Calculations on O substituting for N (next to 2 In and 4 Sc) in Sc4InN5 in C2/m (1 in 15) with PBE yield an a-axis length of 10.66 angstrom, a cell length b of 3.223 angstrom, a c-axis length of 7.879 angstrom, an average bond length at the dopant site (6 nearest neighbors) of 2.334 angstrom and a volumetric strain based on volume per atom of -0.145 %.